DFT results

| compound | space group | case | method | remark | result |
|---|---|---|---|---|---|
| Hf2CrN3 | P-3m1 | - | GGA-PBEsol | not the ground state | N(E) within ~0.2 eV of E_F 0.330 states/eV per atom; spin polarization near the Fermi level -7.88 %; largest on-site spin moment 1.913 μB |
| FePtNi6 | #123 | (001) plane strained biaxially by -1.5% | WC | - | N(E) within ~0.2 eV of E_F 1.224 states/eV per atom; spin polarization near the Fermi level -60.52 %; largest on-site spin moment 2.775 μB |
| cubic perovskite BaRuO3 | Pm-3m | - | GGA-PBE | - | N(E) within ~0.2 eV of E_F 0.433 states/eV per atom; spin polarization near the Fermi level -7.32 %; largest on-site spin moment 1.186 μB |
| Co2NiSi6 | #139 | - | DFT-LDA | - | N(E) within ~0.2 eV of E_F 0.237 states/eV per atom |
| MoVTe4 | #187 | - | rev-vdW-DF2 | - | N(E) within ~0.2 eV of E_F 0.301 states/eV per atom; spin polarization near the Fermi level -24.96 %; largest on-site spin moment 0.858 μB |
| In2AlNAs2 | #156 | - | r2SCAN meta-GGA | - | N(E) within ~0.2 eV of E_F 0.109 states/eV per atom |
| Ni4Al2BiSb | #6 | uniaxially strained by +1% along [001] | AM05 | - | N(E) within ~0.2 eV of E_F 0.490 states/eV per atom; E(ε) − E(0) 0.355 meV per atom; stress along the uniaxial loading direction (positive for tension) 0.752 GPa |
| hcp Fe | P63/mmc | +3% uniaxial strain along [11-20] | AM05 | doubtful | N(E) within ~0.2 eV of E_F 1.270 states/eV per atom; average v_F 3.525 10⁵ m/s |